DFT results

When a Tc dopant on a Si site in beta-Si3N4 (charge -2, spin 1/2, about C1 symmetry, nucleus: N with 2 Si at 1.64 to 1.65 Å and 1 Tc at 1.96 Å, 1.96 Å from the atom with the most spin) is calculated with hybrid DFT (HSE06), the net p spin on the atom (in its PAW sphere) is 0.015 electrons.

When Co on Ta's site in Ta3N5 (space group Cmcm) (on the 4c site with 6 N neighbours at a mean 2.08 Å, with the pure elements as reservoirs) is calculated with rev-vdW-DF2 with HSE06 band edges (remark: not checked against measurements), the formation energy with Fermi level in mid gap is 6.05 eV and the most stable charge with Fermi level in mid gap is 2 e.

When cleavage of the Si-O bond of Si(CH3)2-O by HF2⁻ in aqueous solution, ring Si(CH3)2O(SiH2O)3 (cluster model of a low-k organosilicate) (3 added explicit waters, c(etchant) = 1 mol/L, along the associative path) is calculated with LC-ωPBE-D3(BJ)/SMD//B3LYP-D4 (remark: this method missed its lab check), the Gibbs energy of the reactant complex relative to the separated reactants (25 °C) is 34.2 kJ/mol, the Gibbs energy of the first transition state relative to the separated reactants (Si-F forms, 25 °C) is 79.2 kJ/mol, the Gibbs energy of the intermediate relative to the separated reactants (adduct, 25 °C) is 76.0 kJ/mol and the Gibbs energy of the product complex relative to the separated reactants (25 °C) is 29.2 kJ/mol.

When a near-interface Ge dangling bond with two O and one Ge back-bonds at GeO2 on Ge(001) (model 2) (1.1 Å into the amorphous GeO2 from interface 1, total charge 0, reaction: Ge-H + H2O → Ge-OH + H2) is calculated with DFT (r2SCAN) (remark: one path at one site in one model; an end point may not be fully relaxed; not checked against measurements), the forward barrier is 1.60 eV, the reverse barrier is 1.27 eV and the reaction energy (final less initial state) is 0.33 eV.